Calculated properties

LAK gives a Ti vacancy in a stack of amorphous Ta2O5 between TiN(001) electrodes with 5.2 more O per nm² (in the electrode's outer plane at interface 1, at a site bonded to 5 N + 1 O, 8.6×10¹³ per cm²) (remark: one site in one model; not checked against measurements) a ΔH$_f$ at the metal electrode's Fermi level, hcp Ti reference of 3.72 eV. HSE06 gives substitutional Y_Hf in the a-HfO$_2$-based stack between TiN(001) electrodes, O excess 5.2 nm⁻² (2.8 Å from the outermost electrode layer at interface 1, site with 1 N + 7 O nearest neighbours, areal density 8.6×10¹³ cm⁻²) (remark: one site in one model; a hybrid's energy for a metal is a doubtful reference; not checked against measurements) an E$_f$ at the electrode's Fermi level vs. hcp Y and hcp Hf of -0.08 eV.